First-principles data

Crystal	Symmetry	Functional	Result
Cs2P2Sn	Ibam	HSE06	theoretical least direct gap 2.42 eV; theoretical band gap with spin-orbit coupling 2.09 eV; theoretical least direct gap with spin-orbit coupling 2.42 eV
tungsten telluride (WTe2)	C2/m	r2SCAN+rVV10	mean Bader basin volume (W) 16.0 Å³; mean Bader basin volume (Te) 31.6 Å³